Calculated properties

| Crystal | Space group | System | Theory | Remark | Result |
|---|---|---|---|---|---|
| aqueous oxidation of the Ge-Ge bond of Ge(OGeH3)2(GeH3)-GeH3 (a cluster model of germanium under its native oxide) by H2O2 | - | 3 additional explicit water molecules, 1 M etchant, stepwise oxidation | ωB97M-V/C-PCM//B3LYP-D4 | this method missed its lab check; in ωB97M-V/SMD it lies below a neighboring minimum, so is no barrier from that side | first transition-state Gibbs energy referenced to infinitely separated reactants (germanium–oxygen bond formation and 2 hydrogen transfers, 25 °C) 90.4 kJ/mol |
| splitting of adsorbed Rh(acac)(CO)2 into Rh(CH3C(O)CHC(CH2)O)(CO)2* and H* on Rh(211) with a preadsorbed B density of 11.2 per nm² | - | 1.78 nm² cell, acac: acetylacetonate | rev-vdW-DF2 | this method missed its lab check on clean surfaces' barriers; it binds differently on the clean surface | coverage-induced shift of the transition-state energy from its clean-surface value, both relative to the gas phase 0.73 eV |
| zinc-blende InP | No. 216 | Ge_P defect, total magnetic moment 1 μB for q = 0 and 0 μB for q = -1 | DFT (r2SCAN) | from an extrapolated curve; such barriers missed their lab check, and real ones can be far lower | Marcus electron-capture barrier, q = 0 1.87 eV; classical activation energy for hole capture at charge -1, from the CC diagram 0.03 eV; Marcus barrier for hole capture in charge state -1 0.01 eV |
| 4H-SiC | - | Mg_Si–Si_C center, on the quasi-cubic site of C and the quasi-cubic site of Si, net spin 1 μB at charge -1 and 0 μB at charge -2 | HISS | the pair isn't bound at some charges; this method missed its lab check | double acceptor level (-/2-) above Ev 2.72 eV; double acceptor level (-/2-) below Ec 0.96 eV |
| bare C54-TiSi2(001) | - | surface Ti atom (bonded to 7 Si, and to N of the adsorbate; 0.3 Å above the adsorbate-free surface's top heavy atom) beside intact adsorbed W(NtBu)2(NMe2)2, coverage 0.64 per nm² | PBEsol ΔSCF on r²SCAN+rVV10 geometries | its lab check passed, but had no case like this; the thin slab distorts; the surface is metastable, as it has a lower form; partly dissociated, with a bond stretched by over 18%; a bond of the surface opens | Ti 2p3/2 binding energy shift relative to the substrate peak 0.73 eV |
| amorphous In-Zn oxide (In:Zn = 2:1) | - | In atom (bonded to 5 O; 3.66 Å from the defect) at an O vacancy (charge +2; the missing O was bonded to 3 In; nearest metals In at 2.0 Å, In at 2.5 Å, In at 3.4 Å, In at 3.5 Å and In at 3.7 Å) | DFT (r2SCAN) | not checked against measurements; a learned potential made the glass; without the cell's charged background, about 0.2 eV higher per unit of positive charge; with the core hole its sign may differ | In 1s binding energy shift without final-state effects, relative to the In average in the defect-free film 0.15 eV; initial-state chemical shift of the In 1s XPS binding energy from the same atom's defect-free value -0.02 eV |
| gas-phase reaction WO2Cl2 + HBr → WO2BrCl + HCl | - | - | transition-state theory with Eckart tunneling on ωB97M-V//ωB97X-D3(BJ) | this method missed its lab check on rates | log10 per-collision reaction probability (HPL, 100 °C) -12.2; log10 per-collision reaction probability (HPL, 200 °C) -10.5; log10 per-collision reaction probability (HPL, 300 °C) -9.4; log10 per-collision reaction probability (HPL, 400 °C) -8.5 |
| rutile SnO2 | - | In_Sn–Nb_Sn center, charge +1, spin 1/2, about Cs symmetry, nucleus: Sn with 6 O at 2.06 to 2.08 Å, 3.7 Å from the atom with the most spin | PBEsol on HSE06 geometries | - | site spin magnetisation (Voronoi-cell integration) -0.001 electrons |
| amorphous SiO2 with a surface OH density of 4.1 nm⁻² | - | band of the symmetric C-H stretch of CH2 bonded to C and N (the lower in wavenumber of 2 such; one mode per cell) at the reacting site before the step (O)2Hf(NEtMe)2* + H2O → (O)2Hf(NEtMe)(OH)* + HNEtMe (earlier: Hf(NEtMe)4 binds at O-H and loses NEtMe as HNEtMe, then the grafted group loses NEtMe as HNEtMe to another O-H), cell area 1.5 nm² | r²SCAN+rVV10 | not checked against measurements; one small patch, and a learned potential made the glass | infrared intensity per cell for polarization perpendicular to the surface 42 km/mol |
| dimerized (100) face of Si0.5Ge0.5, each dimer carrying OH on its silicon atom and H on its germanium atom, with the OH groups zigzagging from side to side along the row | - | surface Si atom (bonded to 2 Si and Ge, and to F of the adsorbate; 2.9 Å below the adsorbate-free surface's top heavy atom) beside reacted ClF3 (split into Cl (on Si) and 3 × F (on Si)), θ = 0.82 nm⁻² | HSE06 ΔSCF on r²SCAN+rVV10 geometries | one random arrangement of the alloy; other products may be lower | EB(Si 2p3/2) (adsorbate-free surface E_vac = 0, calibrated to one experimental line) 104.78 eV; Si 2p3/2 binding energy shift relative to the substrate peak 1.05 eV |
| conversion of adsorbed CH3CH(CH3)OH to adsorbed CH3CH(CH3)O plus adsorbed hydrogen on Ru(0001) covered beforehand by 1.3 DMPD per nm² | - | 1.59 nm² cell, dmpd: 2,4-dimethylpentadienyl | rev-vdW-DF2 | this method missed its lab check on clean surfaces' barriers; the clean surface's cell may differ in width | coverage-induced shift of the transition-state energy from its clean-surface value, both relative to the gas phase 0.02 eV |
| α-Al2O3 | No. 167 | Cl_O–Hf_Al center, charge +1, spin 1/2, about C1 symmetry, nucleus: Al with 6 O at 1.81 to 1.99 Å, 3.19 Å from the atom with the most spin | hybrid DFT (HSE06) | - | ²⁷Al quadrupolar coupling constant -3.89 MHz; quadrupole asymmetry parameter 0.70; site spin magnetisation (Voronoi-cell integration) 0.006 electrons; integrated s spin density inside the atomic PAW sphere 0.002 electrons; p-orbital spin population in the atom's PAW sphere 0.001 electrons; d contribution to the site's PAW-sphere spin magnetisation 0.002 electrons |
| Hf0.5Zr0.5O2/SiO2/(001) Si heterostructure | - | O atom (bonded to 1 H at 0.98 Å, 2 Hf at 2.19 to 2.48 Å and 1 Zr at 2.32 Å; bonded to the added H; 2.1 Å into the amorphous Hf0.5Zr0.5O2 from the SiO2/Hf0.5Zr0.5O2 interface nearest the channel's lower face) at interstitial H (charge +1; 1.4 Å into the amorphous Hf0.5Zr0.5O2 from the SiO2/Hf0.5Zr0.5O2 interface nearest the channel's lower face) in a stack | hybrid DFT (HSE06) | one small model of the interface | q_O (IAO, ground state) -0.79 e |
| monoclinic ZrO2 | P21/c | Ga on Zr's site, charge 0, spin 1/2, about C1 symmetry | PBEsol on HSE06 geometries | a lower, rearranged state exists | total spin population on the Ga atoms -0.01 electrons; total spin population on the O atoms 1.04 electrons; total spin population on the Zr atoms -0.04 electrons |
| SiGe (F-43m) at a substitutional Mg doping level of 7.3×10²⁰ cm⁻³ (Si-site dopant fraction x = 3.12%) | - | neutral dopants arranged periodically in an ordered alloy, fixed undoped r2SCAN cell, without spin-orbit interaction | DFT (r2SCAN) | not checked against measurements | VBM shift upon doping, with host-core alignment 0.274 eV; VBM spectral weight 75 %; magnesium character of the valence band edge 2.1 %; exchange splitting of the valence band maximum (minority minus majority spin) 0.015 eV; doping-induced conduction band edge shift (aligned at the host cores) 0.072 eV; spectral weight retained by the conduction band edge 97 % |
| Si(100)-(2×1), with one H on each dimer atom | - | C atom (in C6H18N3Zr; bonded to 3 H and N; one of 6 alike) of the adsorbed product of the step Si-H* + Zr(NMe2)4 → Si-Zr(NMe2)3* + HNMe2, coverage 0.85 per nm² | r²SCAN ΔSCF on r²SCAN+rVV10 geometries | not checked against measurements; the product may have lower forms | C 1s XPS binding-energy shift referenced to the 8-atom mean for C bonded to 3 H and N in gaseous Zr[N(CH3)2]4 0.07 eV; initial-state part of the C 1s shift (relative to C bonded to 3 H and N in gaseous Zr(NMe2)4, a mean over 8 such atoms) 1.06 eV; C 1s CLS, final-state part, vs. C bonded to 3 H and N in Zr(NMe2)4(g), 8-atom average of such atoms -0.99 eV |
| intermediate in the aqueous cleavage of the Si-Cl bond of Si(SiH3)3-Cl (a cluster model of silicon after a halogen's etch) by HF2⁻ | - | 4 further explicit waters, etchant at 1 mol/L, associative path; at this point: adduct | B3LYP-D4/C-PCM | - | Si(central)–Cl(leaving) bond length 2.701 angstrom; silicon–fluorine distance in the new bond 1.732 angstrom; angle θ between the newly formed bond and the bond to the leaving group (LG) 180 ° |
| ZrS2-supported PtSSe layer (S-Pt-Se upward) in AbC AcB registry | - | sites labeled bottom to top, uppercase for anions and lowercase for cations, strained to the same lattice parameter | HSE06-D3(BJ) on r²SCAN+rVV10 geometries | not checked against measurements | electrostatic potential difference (vacuum above minus vacuum below) 721.0 mV |
| CoSi2 | Fm-3m | Y on Si's site, rich limits set by the pure elements or spontaneous vacancies, ignoring other compounds | optB86b-vdW on r²SCAN geometries | not checked against measurements | Y impurity formation energy in the Co-rich limit, referenced to bulk Y 1.07 eV; Y impurity formation energy in the Si-rich limit, referenced to bulk Y 1.74 eV |
| amorphous In-Ga-Zn oxide (In:Ga:Zn = 3:1:1) | - | In atom (bonded to 6 O; 3.85 Å from the defect) at an O vacancy (charge 0; the missing O was bonded to 2 In and 2 Zn; nearest metals Zn at 1.4 Å, Zn at 1.5 Å, In at 2.4 Å, In at 2.6 Å and Zn at 3.6 Å) | DFT (r2SCAN) | not checked against measurements; a learned potential made the glass; with the core hole its sign may differ | In 1s binding energy shift without final-state effects, relative to the In average in the defect-free film 0.02 eV; initial-state chemical shift of the In 1s XPS binding energy from the same atom's defect-free value 0.09 eV |
| the aqueous cleavage of the Si-O bond of Si(C(CH3)3)(CH3)2-OSiH3 (a cluster model of a silylated oxide or low-k film) by OH⁻ | - | 3 further explicit waters, etchant at 1 mol/L, associative path | r²SCAN-D4/SMD//B3LYP-D4 | this method missed its lab check | Gibbs free energy of the reactant complex relative to the separated reactants at 25 °C 30.8 kJ/mol; Gibbs free energy change at 25 °C from the separated reactants to transition state 1 (Si-O bond-forming step) 85.8 kJ/mol; ΔG(INT) vs. separated reactants (adduct, 25 °C) 80.4 kJ/mol; relative free energy of TS2 at 25 °C (Si-O cleavage, separated reactants taken as zero) 90.5 kJ/mol; product-complex free energy at 25 °C, referenced to the free reactants -0.8 kJ/mol |
| NH3 on Mo(321) precovered with 1.2 ethylbenzene molecules per nm² | - | 1.67 nm² cell, PhEt: ethylbenzene | RPBE//rev-vdW-DF2 | the same calculation in rev-vdW-DF2 missed its lab check on clean surfaces; the clean surface's cell may differ in width | E_ads − E_ads(clean surface), positive if weaker 0.18 eV |
| HfSi2 | No. 63 | freestanding 0.92-nm-diameter nanowire oriented along the [100] direction, longitudinal transport at 300 K, one 15-atom Hf5Si10 unit per period | DFT (r2SCAN) | not checked against measurements; partly reconstructed from the ideal cut; magnetic here, unlike the bulk, perhaps spuriously; its moments gain little, and may vanish with more k-points | ballistic conductance 2.02 G₀; Sharvin conductance per unit cross section GSh/A 0.237 ×10¹⁵ S/m²; (G_bal/A)/(G_bal/A)_bulk 0.647; bulk-normalized conductivity (CRTA, same τ as bulk) 0.388; majority-spin ballistic conductance fraction G_maj/(G_maj + G_min) 46 % |
| cubic Y2O3 | - | Ge_Y–H_i center, charge +1, spin 1/2, on the Y site with 6 O at a mean 2.28 Å, about C1 symmetry, nucleus: O with 1 H at 0.98 Å and 3 Y at 2.25 to 2.38 Å, 3.07 Å from the atom with the most spin | hybrid DFT (HSE06) | this charge is never the stable one | p-orbital spin population in the atom's PAW sphere 0.051 electrons |